{"compound": "heavily chlorine-doped GaN (P63mc, 2.78% of the nitrogen replaced, 1.2×10²¹ dopant atoms/cm³)", "system": "neutral dopants in a periodic supercell, undoped r2SCAN lattice parameters", "method": "r2SCAN", "remark": "not checked against measurements", "change in Fermi level penetration into the conduction band caused by the spin–orbit interaction (undoped host, rigid-band model, matched electron concentration) [eV]": -0.001}
{"compound": "Te-doped GaP (F-43m, 6.25% of P sites substituted, 1.5×10²¹ cm⁻³)", "system": "neutral dopants in a periodic supercell, undoped r2SCAN lattice parameters", "method": "r2SCAN", "remark": "not checked against measurements", "change in Fermi level penetration into the conduction band caused by the spin–orbit interaction (undoped host, rigid-band model, matched electron concentration) [eV]": 0.000}
{"compound": "wurtzite CdSe (P6₃mc) in which 2.78% of the Cd sites hold Ga, a dopant density of 4.9×10²⁰ cm⁻³", "system": "r2SCAN+rVV10-optimized lattice of the undoped material, ordered uncharged dopants", "method": "r2SCAN", "remark": "not checked against measurements", "change in Fermi level penetration into the conduction band caused by the spin–orbit interaction (undoped host, rigid-band model, matched electron concentration) [eV]": 0.002}
{"compound": "wurtzite CdS (P6₃mc) in which 2.78% of the Cd sites hold Ga, a dopant density of 5.5×10²⁰ cm⁻³", "system": "r2SCAN+rVV10-optimized lattice of the undoped material, ordered uncharged dopants", "method": "r2SCAN", "remark": "not checked against measurements", "change in Fermi level penetration into the conduction band caused by the spin–orbit interaction (undoped host, rigid-band model, matched electron concentration) [eV]": 0.000}